First-principles data

Cu$_{2}$TiS$_{4}$ (space group Imma), (101) surface, terminated by a half-occupied layer of S over S / DFT-r2SCAN / work function: 5.78 eV